Calculations on Cl on C's site next to P on Si's site in 4H-SiC [P63mc] (4H polytype, charge +2, on the C site with 4 Si at 1.89 Å and the Si site with 4 C at 1.89 to 1.90 Å) with r²SCAN (remark: such values missed their lab check) yield an initial-state Si 2p binding-energy shift from the perfect crystal (mean over 2 atoms 3.5 Å from the defect's centre, the lower in value of 2 sorts there) of 0.54 eV, an initial-state Si 2p binding-energy shift from the perfect crystal (mean over 2 atoms 3.5 Å from the defect's centre, the higher in value of 2 sorts there) of 0.67 eV, an initial-state C 1s binding-energy shift from the perfect crystal (one atom 4.1 Å from the defect's centre, the lower in value of 2 sorts there) of 0.35 eV and an initial-state C 1s binding-energy shift from the perfect crystal (mean over 2 atoms 4.1 Å from the defect's centre, the higher in value of 2 sorts there) of 0.51 eV.